DFT results

EtCOOH adsorbed on α-cristobalite SiO2(101) with 4.9 single silanols per nm², 0.61 intact molecules per nm² by r2SCAN+rVV10 => net charge of the adsorbed species by Bader partitioning 0.01 e, vacuum level shift ΔE_vac due to adsorption -0.21 eV
the aqueous cleavage of the Si-H bond of SiF3-H by water, 3 further explicit waters, in pure water, associative path by DLPNO-CCSD(T)/CBS//B3LYP-D4 plus ωB97M-V/SMD solvation (remark: this method missed its lab check; the change with temperature is unreliable) => log10 k (Eyring, per bond, k in s⁻¹, 80 °C, pure water) 0.6, log10 k (Eyring, per bond, k in s⁻¹, 160 °C, pure water) 1.4
the gas-phase reaction ZrCl3(OCH2CF3) → ZrCl3 + OCH2CF3 by a collision-limit estimate on r2SCAN-D4//PBE0-D3(BJ) (remark: not checked against measurements) => upper-bound log10 k(p→∞) at 200 °C, with k in s⁻¹ -32.3, upper-bound log10 k(p→∞) at 300 °C, with k in s⁻¹ -23.3, upper-bound log10 k(p→∞) at 400 °C, with k in s⁻¹ -16.9
beta-Si3N4, Ag in an interstitial position (Ag_i), overall spin moment 0 μB when the defect charge is -1, 1 μB when it is -2 by hybrid DFT (HSE06) (remark: one charge is never the lowest (negative U); such barriers missed their lab check, and real ones can be far lower) => height of the crossing point above the initial-state minimum in the configuration coordinate diagram, electron capture at q = -1 0.58 eV
[Ru(H2O)6]3+ in water, octahedral, spin multiplicity 2 by ωB97M-V/SMD//B3LYP-D4 with 12 explicit outer waters => average net IAO charge on all outer waters combined 1.00 e
one Co atom on free-standing monolayer 1T-ZrS2 with one S vacancy in the upper face, where it lands from below by r2SCAN+rVV10 => electrons lost by Co according to Bader charge analysis -0.01 e, closest Co–S distance 2.14 Å, closest Co–Zr distance 2.66 Å
oxygen at the coincidence-lattice interface between the (001) faces of Mo and TiN, one solute per 0.79 nm² of interface, lattice-matched at 8:9 surface cells with a 45° twist, mismatch strain of -0.7% and -0.7% taken up by TiN by RPBE (remark: the same calculation in r2SCAN missed its lab check; an idealized interface, with no sites tried inside the TiN) => Rice-Wang strengthening energy per solute atom (positive = strengthening, negative = embrittling), solute remaining on the TiN surface -0.20 eV
BHOH* → BH* + OH* on Mo(110) by rev-vdW-DF2 => length of the breaking B-O bond in the transition state 2.12 Å, magnitude of the imaginary vibrational wavenumber at the saddle point, slab kept rigid 299 cm-1, net charge on the adsorbate at the saddle point (Bader partitioning) -0.91 e, ZPE correction to the forward barrier -0.06 eV
amorphous HfO2 film surface with an areal OH density of 6.7/nm², reaction O-H* + Hf(MeCp)2Me2 → O-Hf(MeCp)Me2* + MeCpH (Hf(MeCp)2Me2 = dimethylbis(methylcyclopentadienyl)hafnium) at a full inhibitor layer of aniline (bound by aniline + OH* → C6H6N* + H2O; 4.2 per nm²), 1.19 nm² periodic slab, gas held at 10 Pa by transition-state theory on optB88-vdW//r2SCAN+rVV10 (remark: not checked against measurements; crowded by its periodic images; from a constrained structure, not a true saddle; one patch of a glass that a learned potential made; the final products' energy is unknown; with estimated vibrations) => log10 of the net turnover frequency in s⁻¹ at 150 °C, neglecting competing reactions -70.0, log10 of the net turnover frequency in s⁻¹ at 250 °C, neglecting competing reactions -57.1, log10 of the net turnover frequency in s⁻¹ at 350 °C, neglecting competing reactions -48.4
hexagonal TaN in P-6m2, WC-type crystal, 1D strain normal to (10-10), transverse cell dimensions held constant by RPBE (remark: not checked against measurements) => ideal strength with lateral strains fixed at zero (first peak in true stress) 56.7 GPa, engineering strain corresponding to the ideal tensile strength 18 %
sandwich of non-crystalline Al2O3 between TaN(001) slabs (oxygen content raised by 4.8 atoms per nm²), O atom (bonded to 2 Al at 1.72 to 1.74 Å with an angle of 123°; 4.3 Å into the amorphous Al2O3 from the electrode's outer plane) in a stack by LAK ΔSCF on r2SCAN geometries (remark: atoms' shifts narrowly missed their lab check; one small model of the interface; the stack has a lower, rebuilt form; the oxide's binding energies are probably too high) => O 1s core-level binding energy referenced to EF and calibrated against one experimental peak 530.85 eV
a shorted capacitor of polar (Pca21) Hf0.5Zr0.5O2 (001) between W(110) electrodes, 8 cation planes thick, ordered alloy, bcc W strained to fit the film, abrupt single-domain model, polarization counted from cubic fluorite, with Al in place of all the outermost cations and 1/2 O removed for each outermost cation at its top interface, polarized away from the top interface, at the interface that the polarization points away from by r2SCAN+rVV10 (remark: not checked against measurements; the film reconstructed here) => interfacial O–W contact density (O in the film, W in the electrode) 12.6 per nm², minimum d(O–W) across the interface (film O, electrode W) 2.03 Å, average O–W contact length (O in the film, W in the electrode) 2.14 Å, interfacial Al–W contact density (Al in the film, W in the electrode) 12.6 per nm², minimum d(Al–W) across the interface (film Al, electrode W) 2.80 Å, average Al–W contact length (Al in the film, W in the electrode) 2.99 Å